Calculated properties

When Ta₄Mo₃ in C2/m is calculated with MACE-MPA-0 (machine-learned potential), the frequency of the lowest Γ-point optical mode (negative values denote imaginary frequencies) is 96.24 cm^-1. When Nb₂CoAl₃ in R3̄m is calculated with HSE06, the frequency of the lowest Γ-point optical mode (negative values denote imaginary frequencies) is 106.6 cm^-1. We ran HSE06 on Ag2CuAl2 in I4/mmm and found that its frequency of the lowest Γ-point optical mode (negative values denote imaginary frequencies) is 86.08 cm^-1. We ran optB88-vdW on SrLaN in P4/nmm and found that its frequency of the lowest Γ-point optical mode (negative values denote imaginary frequencies) is 49.23 cm^-1. When Ni₁₁Si₅ in Pm3̄m is calculated with PBEsol, the frequency of the lowest Γ-point optical mode (negative values denote imaginary frequencies) is -86.30 cm^-1. We ran PBEsol on Cs₂YScSe₄ in P3̄m1 and found that its frequency of the lowest Γ-point optical mode (negative values denote imaginary frequencies) is 38.92 cm^-1, its one-third of the trace of the high-frequency dielectric tensor is 6.388, its long-wavelength refractive index n_∞ averaged over polarisation directions is 2.527 and its birefringence Δn (n_e − n_o) is -0.251. When C₁₀H₁₂As₂ in P1̄ is calculated with r2SCAN+D3(BJ), the frequency of the lowest Γ-point optical mode (negative values denote imaginary frequencies) is 31.27 cm^-1. We ran r2SCAN on Ti8Ru3Pd in P4/mmm and found that its frequency of the lowest Γ-point optical mode (negative values denote imaginary frequencies) is 56.44 cm^-1. When La2NiAs in Pnma is calculated with PBEsol, the frequency of the lowest Γ-point optical mode (negative values denote imaginary frequencies) is 53.58 cm^-1. We ran MACE-MPA-0 (machine-learned potential) on Nb₃HfO₈ in Pmmm and found that its frequency of the lowest Γ-point optical mode (negative values denote imaginary frequencies) is 34.21 cm^-1. We ran MACE-MPA-0 (machine-learned potential) on Ti6Co5Ir in Immm and found that its frequency of the lowest Γ-point optical mode (negative values denote imaginary frequencies) is 70.88 cm^-1. We ran PBEsol on NbCu₂ in Immm and found that its frequency of the lowest Γ-point optical mode (negative values denote imaginary frequencies) is 126.3 cm^-1. We ran r2SCAN+D3(BJ) on C22H18Cl2N2Pd in P-1 (at 6 GPa) and found that its frequency of the lowest Γ-point optical mode (negative values denote imaginary frequencies) is 73.66 cm^-1. We ran PET-MAD-S 1.6 (machine-learned potential) on CsIF₂ in R3̄m and found that its frequency of the lowest Γ-point optical mode (negative values denote imaginary frequencies) is 58.56 cm^-1. We ran SevenNet-l3i5 (machine-learned potential) on Mo₂CrMn in Fm3̄m and found that its frequency of the lowest Γ-point optical mode (negative values denote imaginary frequencies) is -122.9 cm^-1. When Cr₃GeP in Cmcm is calculated with SevenNet-0 (machine-learned potential), the frequency of the lowest Γ-point optical mode (negative values denote imaginary frequencies) is 70.04 cm^-1.